First-principles data

Compound  Symmetry  Case  Functional  Remark  Energy of formation [eV]
Pt2TiS2Se4  P-3m1, no. 164  neutral antisite Ti on the Pt sublattice (TiPt), 36-atom cell, from the pure elements  r2SCAN+D3(BJ)  -  -1.9
NiPdGe  P4/nmm, no. 129  neutral interstitial He (He_i), 24-atom cell, from the pure elements  hybrid DFT (HSE06)  doubtful: it includes the strain energy of another functional's geometry  3.4
Ca6ZnAl  C2/m  neutral Zn interstitial, 32-atom cell, from the pure elements  BEEF-vdW  doubtful: it includes the strain energy of another functional's geometry  0.1
rhombohedral CaUO4  -  neutral interstitial F (F_i), 24-atom cell, from the pure elements  DFT-PBEsol  -  0.3
ReMoS3Se  Cm, no. 8  neutral antisite Mo on the Re sublattice (MoRe) (next to 6 S), 24-atom cell, from the pure elements  HSE06+D3(BJ)  doubtful: it includes the strain energy of another functional's geometry  -1.8
Sn2Si5CGe6  P1  neutral Si interstitial, 28-atom cell, from the pure elements  DFT (r2SCAN)  doubtful: it includes the strain energy of another functional's geometry  0.7
AlCr7VTa3  P3m1, no. 156  neutral missing Cr atom (Va_Cr) (site 1 of 3), 36-atom cell, from the pure elements  GAM  doubtful: it includes the strain energy of another functional's geometry  3.8
CsC  P31m, no. 157  neutral native C interstitial (C_i), 36-atom cell, C-rich  DFT (r2SCAN)  -  0.7
CdAg2GeTe4  I-4, no. 82  neutral missing Ag atom (VAg) (site 1 of 2), 32-atom cell, from the pure elements  DFT-PBEsol  -  0.5
Al3GaIn2Sb6  P1, no. 1  neutral missing In atom (VIn), 36-atom cell, from the pure elements  PET-OMAD-S (machine-learned potential)  -  2.2
Rh3FeSc4  I4/mmm, no. 139  neutral antisite Sc on the Rh sublattice (ScRh) (site 2 of 2), 32-atom cell, from the pure elements  r2SCAN+SOC  -  3.1
Al7Ni5Rh2  P2/m, no. 10  neutral missing Al atom (VAl) (site 1 of 4), 28-atom cell, from the pure elements  DFT (r2SCAN)  -  2.8
Pb6SSe4Te  P1, no. 1  neutral interstitial Li (Li_i), 36-atom cell, from the pure elements  DFT-PBEsol  doubtful  -0.7
SnCd2O4  Pbam, no. 55  neutral missing O atom (VO) (5-fold site), 28-atom cell, from the pure elements  SevenNet-0 (machine-learned potential)  -  3.5
Sc5Se4  I4/m, no. 87  neutral missing Sc atom (VSc) (4-fold site), 27-atom cell, Sc-rich  TM  doubtful: it includes the strain energy of another functional's geometry  1.1
Ti4ZnInN2  P-6m2  neutral In vacancy, 32-atom cell, from the pure elements  hybrid DFT (HSE06)  doubtful: it includes the strain energy of another functional's geometry  2.1
Zn3CaF8  Cm, no. 8  neutral missing Zn atom (VZn) (site 1 of 3), 36-atom cell, from the pure elements  DFT (r2SCAN)  -  8.6
AlBaGeF  P4/nmm, no. 129  neutral native Ba interstitial (Ba_i), 32-atom cell, from the pure elements  SevenNet-0 (machine-learned potential)  -  2.6
ordered NbAs0.375P0.625  Cmm2, no. 35  neutral missing As atom (VAs) (site 1 of 2), 32-atom cell, from the pure elements  DFT (r2SCAN)  -  3.8
Si3C  P-3m1  neutral C-on-Si antisite (next to 3 C), 32-atom cell, Si-rich  DFT (r2SCAN)  -  3.7
ZrMn6GaSn5  P-6m2  neutral Sn vacancy (site 1 of 4), 39-atom cell, from the pure elements  BEEF-vdW  doubtful: it includes the strain energy of another functional's geometry  2.4
Cu6NiPt5  Immm, no. 71  neutral antisite Ni on the Pt sublattice (NiPt) (site 1 of 3), 36-atom cell, from the pure elements  DFT-PBEsol  -  0.3
ZnTi6As2  P31m, no. 157  neutral missing As atom (VAs), 54-atom cell, from the pure elements  PET-MAD-S 1.6 (machine-learned potential)  -  4.5
ordered Hf0.5Ti0.5W7  Cmmm, no. 65  neutral missing W atom (VW) (site 5 of 6), 32-atom cell, from the pure elements  vdW-DF2  doubtful: it includes the strain energy of another functional's geometry  3.1